First-principles data

With PBE0-D3(BJ)/SMD//B3LYP-D4, we obtain for acid hydrolysis of the Si–N bond in the SiCN cluster model Si(NH₂)₃-N(CH₃)SiH₃ by aqueous H₃O⁺ (3 additional explicit water molecules, 1 M etchant, associative mechanism) (remark: this method missed its lab check; the change with temperature is unreliable; probably overstates the barrier, as another protonated group would leave first; ωB97M-V's Si-N barriers are far below those from measured etch rates) a log10 of the pseudo-first-order Eyring rate constant per bond in s⁻¹ at 80 °C and 1 mol/L etchant of 2.8 and a log10 of the pseudo-first-order Eyring rate constant per bond in s⁻¹ at 160 °C and 1 mol/L etchant of 4.5. Calculations on BHN(CH₃)₂* dissociation into N(CH₃)₂* and BH* on Mo(321) with optB88-vdW//rev-vdW-DF2 (remark: not checked against measurements) yield a ΔE_r (each adsorbed species calculated separately) of -0.30 eV.